First-principles data

transition-state theory on r²SCAN+rVV10 predicts that the reaction aniline → aniline* (which only swaps a proton with the surface) on a-HfO2 with an OH site density of 6.7 sites/nm² (A = 1.19 nm², P = 10 Pa) (remark: this method missed its lab check on sticking probabilities; one patch of a glass that a learned potential made; other bonds change too; the saddle may be that of another motion; the step only swaps a proton, and leaves the molecule whole; with estimated vibrations) has a log10(k_rev/s⁻¹) at 250 °C of 2.0.

transition-state theory on optB88-vdW//r²SCAN+rVV10 predicts that the reaction Mo(NMe2)4 → C8H23MoN4* + H* (by C-H scission; Mo(NMe2)4 = tetrakis(dimethylamido)molybdenum) at a full inhibitor layer of (dimethylamino)trimethylsilane (bound by SiMe3(NMe2) → SiC5H14N* + ½ H2; 2.0 per nm²) on clean (110) surface of tungsten (A = 1.48 nm², P = 10 Pa) (remark: not checked against measurements; a product has no bond to the surface, and might desorb; an unconfirmed saddle; with estimated vibrations) has a log10(k_rev/s⁻¹) at 250 °C of -4.0.

transition-state theory on optB88-vdW//r²SCAN+rVV10 gives the reaction MoO2Cl2 → MoO2Cl* + Cl* at a full inhibitor layer of pyridine (bound by pyridine → C5H4N* + ½ H2; 4.5 per nm²), less one molecule per cell, on clean TiN (100) facet (A = 1.78 nm², P = 10 Pa) (remark: not checked against measurements; from a constrained structure, not a true saddle; with estimated vibrations) a log10(k_rev/s⁻¹) at 400 °C of 10.0.

transition-state theory on rev-vdW-DF2//r²SCAN+rVV10 predicts that the reaction HfCl4 → HfCl3* + Cl* at a full inhibitor layer of thiophene (bound by thiophene → C4H4S*; 2.5 per nm²), less one molecule per cell, on clean (0001) surface of ruthenium (A = 1.57 nm², P = 10 Pa) (remark: not checked against measurements; an unconfirmed saddle; with estimated vibrations) has a log10(k_rev/s⁻¹) at 250 °C of 11.0 and a log10 of the reactive sticking coefficient at 250 °C of 0.0.

transition-state theory on r²SCAN+rVV10 gives the reaction MoCl5 → MoCl4* + Cl* at a full inhibitor layer of pyrrole (bound by pyrrole → C4H4N* + ½ H2; 4.6 per nm²) on clean (110) surface of molybdenum (A = 1.54 nm², P = 10 Pa) (remark: not checked against measurements; each molecule is taken to wait as the bound ion; from a constrained structure, not a true saddle; the inhibitors move aside, over an unknown barrier; the top may be a constrained point on the way into the layer; with estimated vibrations) a log10(k_rev/s⁻¹) at 400 °C of 1.6.

transition-state theory on optB88-vdW//r²SCAN+rVV10 predicts that the reaction Ru(tmm)(CO)3 → Ru(tmm)(CO)2* + CO (Ru(tmm)(CO)3 = tricarbonyl(trimethylenemethane)ruthenium) at a full inhibitor layer of methanesulfonic acid (bound by MeSO3H + OH* → CH3SO3* + H2O; 3.4 per nm²), less one molecule per cell, on a-SiO2 with an OH site density of 4.1 sites/nm² (A = 1.45 nm², P = 10 Pa) (remark: not checked against measurements; a product has no bond to the surface, and might desorb; one patch of a glass that a learned potential made; the slab has a lower form; with estimated vibrations) has a log10(k_rev/s⁻¹) at 250 °C of 11.5, an Arrhenius activation energy for desorption of the gaseous product at 250 °C of 0.36 eV and a log10[k_des(product) (s⁻¹)] at 250 °C of 11.6.

transition-state theory on ωB97M-V//r²SCAN+rVV10 gives the reaction O-H* + SiCl4 → O-SiCl3* + HCl on a-Al2O3 with an OH site density of 7.2 sites/nm² (A = 1.11 nm², P = 10 Pa) (remark: r2SCAN+rVV10 missed its lab check on sticking probabilities; a higher saddle may lie on the way; one patch of a glass that a learned potential made; other bonds change too; the slab has a lower form) a log10(k_rev/s⁻¹) at 250 °C of 3.2 and a log10 of the reactive sticking coefficient at 250 °C of 0.0.

transition-state theory on r²SCAN+rVV10 gives the reaction Hf(NMe2)4 → C8H23HfN4* + H* (by C-H scission; Hf(NMe2)4 = tetrakis(dimethylamido)hafnium) at a full inhibitor layer of 1,3-dimethylimidazol-2-ylidene (bound by IMe → C5H7N2* + ½ H2; 3.4 per nm²) on clean (111) surface of copper (A = 1.48 nm², P = 10 Pa) (remark: not checked against measurements; a product has no bond to the surface, and might desorb; its electronic state is in doubt; the inhibitors move aside, over an unknown barrier; with estimated vibrations) a log10(k_rev/s⁻¹) at 250 °C of 6.7.